Calculations on gaseous CoF(NH2)⁺ (quintet, cation of: amidofluorocobalt) with ωB97X-D3(BJ) (remark: a ground state's spin is unsure) yield a Co-F distance of 1.699 Å, a Co-N distance of 1.890 Å and a F-Co-N angle of 154 degrees.

With ωB97X-D3(BJ), we obtain for gaseous CoF(CO)⁺ (quartet, cation of: carbonylfluorocobalt) a Co-F distance of 1.697 Å, a Co-C distance of 2.092 Å and a C-Co-F angle of 180 degrees.

Calculations on gaseous CoFCl2⁻ (quartet, anion of: dichlorofluorocobalt) with ωB97X-D3(BJ) yield a Co-F distance of 1.826 Å, a Co-Cl distance (center to ligand) of 2.234 Å, a Cl-Co-Cl angle of 121 degrees and a Cl-Co-F angle of 119 degrees.